aqueous [Y(HO2)2(OH)(H2O)3] (distorted dodecahedral, singlet, ligand bound by 2 O and 2 OH, protonated at coordinated O ×2; ligand, in any protonation state: peroxide) was studied in B3LYP-D4/C-PCM with no outer waters, where its bond length r(O-H) at the H bearing the most positive charge equals 0.970 angstrom, its zero-point energy (ZPE) equals 303.3 kJ/mol and its co-ordination number of the yttrium centre equals 8.

The ligand transfer F* + GaCl3 → Cl* + GaFCl2, which hands Cl to a top Al atom (originally bonded to 5 F) on fivefold-coordinated site on the α-AlF3 (01-12) surface (1.92 nm² surface cell) was studied in HSE06-D3(BJ)//r²SCAN+rVV10 (remark: r2SCAN+rVV10 missed its lab check on barriers; no saddle was found; the ligand ends on another atom), where its barrier height measured from the adsorbed state equals 2.38 eV.